Crystal  Symmetry  System  Theory  Result
TiCuAg  P6/mmm  -  r²SCAN  D(E) averaged from about 0.4 eV below to about 0.4 eV above E_F 0.708 states/eV per atom
Pb3ZrTiSnO9  Cm  ε_biax = -1.5% in the (010) plane, all other strains zero  r²SCAN  m_h* (harmonic average over directions) 0.673 m_0; strain energy 6.149 meV/atom; mean in-plane stress (negative in compression) -4.579 GPa
La3GdIn4  P4/mmm  -  PET-OMat-S (machine-learned potential)  E_form -0.52 eV/atom
GeSi7C2  R3m  -0.5% (11-20) biaxial strain  r²SCAN  a 3.562 Å; c-axis lattice parameter 44.26 Å; ρ_calc 2.992 g/cm³; average nearest-neighbor distance ⟨d_NN⟩ 2.114 Å; shortest Ge–neighbor distance in the first coordination shell 1.990 Å; distance from Ge to its farthest first-shell neighbor 2.152 Å